At the DFT (PBEsol) level, CaAg₂SnS₄ (space group I4̄2m, No. 121) shows a volume of 24.7 Å^3/atom. At the vdW-DF level, Hg3ZnS2Se2 (space group P3m1) shows a volume of 27.7 Å^3/atom.